Computed values

Compound & Space group & Case & Functional & Remark & Calculated largest E$_g$ near the Fermi energy [eV] & Calculated energy gap between occupied and unoccupied states [eV] \\
\hline
K$_2$Mn$_3$S$_4$ (potassium manganese sulfide) & P2/c & neutral K interstitial, periodic cell with 36 atoms & DFT-r2SCAN & not the ground state & 1.180 & 0.000 \\